When AlCrTa [Amm2] is calculated with r2SCAN meta-GGA, the Ta 5d orbital occupancy per atom is 4.0, the barycentre of the filled part of the Ta 5d band referenced to the Fermi energy is -2.03 eV, the Cr 3d orbital occupancy per atom is 5.2, the barycentre of the filled part of the Cr 3d band referenced to the Fermi energy is -1.93 eV, the Al 3p orbital occupancy per atom is 2.4 and the barycentre of the filled part of the Al 3p band referenced to the Fermi energy is -3.50 eV.

When InTaRh<sub>2</sub> [Pmmm] is calculated with r2SCAN meta-GGA, the average Rh Bader charge is -0.92 e, the average Ta Bader charge is 1.36 e and the average In Bader charge is 0.48 e.

We ran r2SCAN meta-GGA on SnSc<sub>4</sub>S<sub>2</sub> [Cmcm] and found that its cell volume per atom is 20.5 Å³/atom.

We ran r2SCAN meta-GGA on In<sub>2</sub>ZnCa<sub>3</sub> [Cmmm] and found that its D(E<sub>F</sub>) is 0.51 per eV per atom.